First-principles data

At the optB88-vdW level, a neutral Na self-interstitial (Na_i) in NaRuBi2O6 (R3) (30 atoms per supercell) shows an electronic density of states near the Fermi level (within about 0.4 eV) of 0.507 states/eV per atom.
At the DFT (r2SCAN) level, Mo2RuNi (P4/mmm) shows an electronic density of states near the Fermi level (within about 0.4 eV) of 0.642 states/eV per atom.
According to r2SCAN+SOC, neutral antisite Ge on the Cu sublattice (Ge_Cu) (5-fold site) in CaCu2GaGe (Imm2) (25 atoms per supercell) has an electronic density of states near the Fermi level (within about 0.4 eV) of 0.312 states/eV per atom.
At the SCAN+rVV10 level, a neutral Al-on-Au antisite in HfAuAl (P-6m2) (36-atom cell) shows an electronic density of states near the Fermi level (within about 0.4 eV) of 0.451 states/eV per atom.
At the rVV10 level, the neutral S vacancy (V_S) (site 7 of 8) in NbWS4 (R3m) (36 atoms per supercell) shows an electronic density of states near the Fermi level (within about 0.4 eV) of 0.413 states/eV per atom.
According to HISS, the neutral Pd vacancy (V_Pd) (next to 4 La and 8 Pd) in LaPd6Te2 (Cm) (36 atoms per supercell) has an electronic density of states near the Fermi level (within about 0.4 eV) of 0.377 states/eV per atom.
According to hybrid DFT (HSE06), As substituting for Au in AuIn2 (Fm-3m) (1 in 8) has an electronic density of states near the Fermi level (within about 0.4 eV) of 0.302 states/eV per atom.
At the DFT (r2SCAN) level, Ti2Te (C2/m) shows an electronic density of states near the Fermi level (within about 0.4 eV) of 0.909 states/eV per atom.